DFT results

compound	symmetry	functional	result
Ba₄Fe₂S₄I₅	I4/m	r²SCAN+rVV10	number of electrons in occupied 5p states per I atom 5.7; mean energy of the filled iodine 5p states measured from the valence band edge -2.01 eV
Mg₂NiWO₆	R3	r²SCAN+U	number of electrons in occupied 3d states per Ni atom 8.2; mean energy of the filled nickel 3d states measured from the valence band edge -2.37 eV; number of electrons in occupied 5d states per W atom 3.0; mean energy of the filled tungsten 5d states measured from the valence band edge -4.65 eV; number of electrons in occupied 2p states per O atom 5.1; mean energy of the filled oxygen 2p states measured from the valence band edge -2.66 eV
Mg₃NbRh₄	I4/mmm	r2SCAN meta-GGA	number of electrons in occupied 4d states per Nb atom 4.1; normalized first moment of the occupied Nb 4d projected density of states about EF -3.28 eV; number of electrons in occupied 4d states per Rh atom 8.6; normalized first moment of the occupied Rh 4d projected density of states about EF -2.55 eV
YZr2Cu9	R-3m	r2SCAN meta-GGA	number of electrons in occupied 4d states per Y atom 2.2; normalized first moment of the occupied Y 4d projected density of states about EF -2.70 eV; number of electrons in occupied 4d states per Zr atom 3.3; normalized first moment of the occupied Zr 4d projected density of states about EF -1.94 eV; number of electrons in occupied 3d states per Cu atom 9.7; normalized first moment of the occupied Cu 3d projected density of states about EF -3.23 eV
NiRhSb₆	C2/m	r²SCAN+rVV10	number of electrons in occupied 3d states per Ni atom 8.9; normalized first moment of the occupied Ni 3d projected density of states about EF -2.80 eV; number of electrons in occupied 4d states per Rh atom 8.4; normalized first moment of the occupied Rh 4d projected density of states about EF -3.38 eV; number of electrons in occupied 5s states per Sb atom 1.7; normalized first moment of the occupied Sb 5s projected density of states about EF -9.79 eV
Sc₈Ni₂In	C2/m	r2SCAN meta-GGA	number of electrons in occupied 3d states per Sc atom 1.9; normalized first moment of the occupied Sc 3d projected density of states about EF -1.32 eV; number of electrons in occupied 3d states per Ni atom 8.8; normalized first moment of the occupied Ni 3d projected density of states about EF -2.41 eV; number of electrons in occupied 5s states per In atom 1.3; normalized first moment of the occupied In 5s projected density of states about EF -5.70 eV
La₁₁Ir₄In₉	Cmmm	r2SCAN meta-GGA	number of electrons in occupied 5s states per In atom 1.2; normalized first moment of the occupied In 5s projected density of states about EF -5.45 eV; number of electrons in occupied 5p states per In atom 2.0; normalized first moment of the occupied In 5p projected density of states about EF -1.72 eV
Tl₂AgBr₃Cl	Amm2	r²SCAN+rVV10	number of electrons in occupied 6s states per Tl atom 2.0; mean energy of the filled thallium 6s states measured from the valence band edge -3.57 eV; number of electrons in occupied 6p states per Tl atom 0.8; number of electrons in occupied 4d states per Ag atom 9.6; mean energy of the filled silver 4d states measured from the valence band edge -3.93 eV; number of electrons in occupied 4p states per Br atom 5.3